Calculated properties

a-HfO2 (F coverage: 6.7 nm⁻²), reaction HfCl4 → HfCl3* + Cl* at a full inhibitor layer of aniline (bound by aniline → aniline*; 3.3 per nm²), less one molecule per cell,, 1.19 nm² supercell
functional: rev-vdW-DF2//r2SCAN+rVV10
remark: not checked against measurements; a lower path may exist; one patch of a glass that a learned potential made; the slab has a lower form; the top may be a constrained point on the way into the layer; the top of the way in, as none of the reaction's own was located
transition-state energy referenced to the reactants at infinite separation: -0.51 eV
increase in TS energy caused by the inhibitor, relative to the uninhibited surface, each at its best site: 0.40 eV

bare TiN(100) surface, bis(ethylcyclopentadienyl)ruthenium adsorbed on a full inhibitor layer of p-toluidine (bound by toluidine → C7H8N* + ½ H2; 5.6 per nm²), less one molecule per cell,, 1.78 nm² supercell
functional: r2SCAN+rVV10
remark: not checked against measurements
E_ads of the molecule (negative = bound): -0.74 eV